We ran MS0 on the (10-10) surface of Mg3Y2Au4 in P-3m1 (8.2 Å film) (remark: doubtful: it includes the strain energy of another functional's geometry) and found that its surface formation energy is 1.10 J m⁻².